Calculated properties

Q: What does HSE06+rVV10 on r2SCAN+rVV10 geometries give for one Cu atom on a free-standing 1H-MoS₂ monolayer with a top-bottom S vacancy pair at the closest possible separation (remark: the same calculation in r2SCAN+rVV10 missed its lab check)?
A: The −ΔE_ads at the most stable site, relative to the free atom is 2.97 eV, the energy of the transition state for crossing the sheet, with the free atom as zero is 0.35 eV, the relative energy of the deepest site (zero: adatom on pristine sheet) is -1.60 eV and the transition-state energy for passing through the sheet, relative to an adatom on the pristine sheet is 1.72 eV.

Task: estimate the transition-state theory on rev-vdW-DF2//r2SCAN+rVV10 result for the reaction [C2H3O2]* + Ru(tmm)(CO)3 → [C2H3O2]Ru(tmm)(CO)2* + CO (Ru(tmm)(CO)3 = tricarbonyl(trimethylenemethane)ruthenium) at a full inhibitor layer of acetic acid (bound by AcOH + OH* → C2H3O2* + H2O; 6.7 per nm²) on a-HfO₂ with an OH site density of 6.7 sites/nm² (1.19 nm² cell, gas at 10 Pa) (remark: not checked against measurements; one patch of a glass that a learned potential made; with estimated vibrations).
Answer: k_B T² d ln k_des/dT for the gaseous product at 250 °C 0.17 eV and lg(k_des/s⁻¹) for gaseous product desorption, T = 250 °C 12.2